First-principles data

| Formula | Symmetry | System | Method | Calculated bandgap energy [eV] | experiment |
|---|---|---|---|---|---|
| C2Cl4N3P | Cmcm | at p = 8 GPa | TASK | 3.97 | - |
| Y2S2Se | Immm | in the Bi2S2Se lattice | r²SCAN | 2.50 | - |
| NiCo3Lu2Si4 | C222 | - | HSE | 0.00 | - |
| Zr5Te4 | I4/m | under biaxial strain of +1.6% in the (001) plane | GGA-PBEsol | 0.00 | - |
| Al5FeMn2 | Amm2 | - | PBEsol+DMFT | 0.00 | - |
| GaIn3P2Sb2 | Cm | - | M06-SX | 0.35 | - |
| WPt3S8 | C2/m | - | rev-vdW-DF2 | 0.00 | - |
| MoBa3O6 | C2/m | applied [100]–[010] shear of +6.75% | HSE | 3.41 | - |
| ZnHgCd4Te6 | P3m1 | +2% [0001] uniaxial strain | B3LYP | 1.30 | - |
| Zr2In2Se3S3 | Pm | under biaxial strain of +1% in the (001) plane | DFT-LDA | 0.00 | - |
| IrSnSSe3 | Pm | - | HSE | 0.00 | - |
| CuAuSn | I4/mmm | +3.6% uniaxial strain along [100], other dimensions held | HSE | 0.00 | - |
| C2H6S2 | P2_12_12_1 | applied [100]–[010] shear of +4.5% | HSE06+D3(BJ) | 5.34 | - |
| Ir3MoSc4 | I4/mmm | - | PBEsol+SOC | 0.00 | - |
| Cu3BeTe4 | P-43m | - | HSE03+SOC | 0.00 | - |
| Ag2O | R-3m | +3.6% equibiaxial strain in (0001), other strain components zero | r²SCAN+rVV10 | 0.00 | Ag2O (Pn-3m): band gap = 1.46 eV (p-type) |